crystal  system  theory  remark  highest harmonic wavenumber of the defect with the host atoms frozen [1/cm]  Bader charge of that F [e]
interstitial F in amorphous InGaZnO4  charge -1, as a fluoride ion, with F bonded to Zn at 2.03 Å, Zn at 2.06 Å, In at 2.23 Å  r²SCAN  a learned potential made the glass  390  -0.79